r2SCAN gives GaBi2O5 [C2/c] a resistivity times mean free path along worst axis of 560 ×10⁻¹⁶ Ω m².
r2SCAN gives GaPd3 [I4/mcm] a resistivity times mean free path along worst axis of 14.3 ×10⁻¹⁶ Ω m².
r2SCAN predicts that Ir3B2 [Fdd2] has a resistivity times mean free path along worst axis of 14.9 ×10⁻¹⁶ Ω m².
r2SCAN predicts that Al6HfLi [P4/mmm] has a resistivity times mean free path along worst axis of 12.5 ×10⁻¹⁶ Ω m².
r2SCAN gives In3Ag2Mg3 [R32] a resistivity times mean free path along worst axis of 17.5 ×10⁻¹⁶ Ω m².
r2SCAN gives PtPd3V2 [Pmm2] a resistivity times mean free path along worst axis of 20.5 ×10⁻¹⁶ Ω m².
r2SCAN predicts that AuMnLa2C [P4/mmm] has a resistivity times mean free path along worst axis of 26.0 ×10⁻¹⁶ Ω m².
r2SCAN predicts that neptunium disilicide [I4_1/amd] has a resistivity times mean free path along worst axis of 20.0 ×10⁻¹⁶ Ω m².